Simulation summary

1. CoRuP2 (space group P2_1/m, monoclinic): DFT-r2SCAN minimum distance between any two atoms 2.225 Å
2. Sr2ZnNAs (space group P2_1/m, monoclinic): DFT-HSE06 minimum distance between any two atoms 1.919 Å
3. trivanadium tetrasulfide (space group C2/m, monoclinic): DFT-r2SCAN (remark: not the ground state) minimum distance between any two atoms 2.294 Å
4. Y2RhSi2 (space group C2/m, monoclinic): DFT-r2SCAN minimum distance between any two atoms 2.434 Å
5. Zr2Ni7 (space group C2/m, monoclinic): DFT-r2SCAN minimum distance between any two atoms 2.324 Å
6. CsBC2F8 (space group P2_1/m, monoclinic): DFT-HSE06 minimum distance between any two atoms 1.361 Å
7. titanium orthosilicate (space group P2_1/c, monoclinic): DFT-HSE06 minimum distance between any two atoms 1.740 Å
8. ZnBi2O4 (space group C2/m, monoclinic): DFT-HSE06 minimum distance between any two atoms 2.003 Å
9. Cs2NbBr2I4 (space group C2/m): DFT-r2SCAN minimum distance between any two atoms 2.541 Å
10. IrN2 (space group P21/c): DFT-r2SCAN minimum distance between any two atoms 1.425 Å
11. In5GaP6 (space group C2, monoclinic): DFT-HSE06 minimum distance between any two atoms 2.390 Å
12. BaVAs2O8 (space group C2/m, monoclinic): DFT-r2SCAN minimum distance between any two atoms 1.659 Å
13. B19′ TiPd: DFT-r2SCAN minimum distance between any two atoms 2.689 Å
14. (110) WCr4 surface (space group I4/m, tetragonal), slab thickness = 9.2 Å: DFT-r2SCAN (remark: doubtful) minimum distance between any two atoms 2.211 Å
15. Pt4NiCu5 (space group C2/m): DFT-PBEsol minimum distance between any two atoms 2.532 Å
16. vanadyl molybdate (space group Cm, monoclinic): DFT-r2SCAN minimum distance between any two atoms 1.636 Å
17. AgCuF3 (space group Pnma), (100) surface, 11.1 Å film: DFT-PBEsol (remark: doubtful: the cells may differ in a second way, such as a distortion that only some of them made, so their differences needn't come from the stated change) minimum distance between any two atoms 1.840 Å
18. MnFeSi2 (space group P2_1, monoclinic): DFT-PBEsol minimum distance between any two atoms 2.244 Å
19. ordered In0.25Ga0.25Al0.5P0.5Sb0.5 (space group Cm, monoclinic): DFT-r2SCAN minimum distance between any two atoms 2.447 Å
20. SrSbS2I (space group P2_1/m, monoclinic): DFT-HSE06 minimum distance between any two atoms 2.407 Å
21. Ba6IrO2 (space group C2/m, monoclinic): DFT-r2SCAN minimum distance between any two atoms 2.469 Å
22. MgSnZn2O4 (space group Cm): DFT-r2SCAN minimum distance between any two atoms 1.968 Å
23. Sr2In3Bi2 (space group C2/m): DFT-r2SCAN minimum distance between any two atoms 2.918 Å
24. KTlO (space group C2/m, monoclinic): DFT-HSE06 minimum distance between any two atoms 2.329 Å
25. BaSrCrO4 (space group P2_1/m, monoclinic): DFT-HSE06 minimum distance between any two atoms 1.732 Å
26. ordered Ga0.8Al0.2P0.8Sb0.2 (space group Cm, monoclinic): DFT-HSE06 minimum distance between any two atoms 2.358 Å
27. CsVSe2 (space group C2/c): DFT-r2SCAN minimum distance between any two atoms 2.395 Å
28. Hf3Ti2TaN6 (space group C2/m): DFT-r2SCAN minimum distance between any two atoms 2.177 Å
29. Ni2Ge3O8 (space group C2/m, monoclinic): DFT-HSE06 minimum distance between any two atoms 1.843 Å
30. LaZrTe3 (space group C2/m, monoclinic): DFT-r2SCAN minimum distance between any two atoms 2.900 Å
31. Ba2PdPH (space group P2_1/m, monoclinic): DFT-HSE06 minimum distance between any two atoms 1.749 Å
32. Ti4Mo3 (space group Cm, monoclinic): DFT-r2SCAN minimum distance between any two atoms 2.584 Å